When Ag8Ge [I4/mmm] is calculated with optB88-vdW, the E_form is 0.05 eV per atom. When MnWCaP2 [I-4m2] is calculated with HSE06 hybrid DFT (remark: doubtful: it includes the strain energy of another functional's geometry), the E_form is -0.49 eV per atom. We ran PET-OMat-S (machine-learned potential) on Al5Cu2Ni2Co [P4mm] and found that its E_form is -0.46 eV per atom. We ran vdW-DF3-opt1 on Nb3HfC2P2 [P3m1] and found that its E_form is -0.98 eV per atom.